Calculations on orthorhombic GeS (on the r2SCAN+rVV10 structure) with RPA yield a cohesive energy per atom of 3.55 eV atom⁻¹. In the lab, it shows a cohesive energy of 715 kJ/mol (heats of formation). With vdW-DF3-opt2, we obtain for Ti4O7 (No. 2) a net spin moment of 0.1 μB per atom.